1. BN (F-43m, No. 216), ε_biax = +1% in the (111) plane: GFN1-xTB (tight binding) ΔE vs. the undeformed cell 3.753 meV/atom, avg. in-plane stress (+ = tension) 10.01 GPa
2. NO2 (Im-3, No. 204), under 2 GPa pressure: r²SCAN+D3(BJ) lowest optical-branch frequency at the BZ center (negative for an imaginary mode) 81.88 cm⁻¹
3. YLaO4 (Cm, No. 8): DFT (r2SCAN) calculated lowest direct bandgap 4.362 eV
4. Cd4MgO5 (I4/m, No. 87), +2% (100) biaxial strain, out-of-plane dimension fixed: SevenNet-0 (machine-learned potential) lowest optical-branch frequency at the BZ center (negative for an imaginary mode) -99.99 cm⁻¹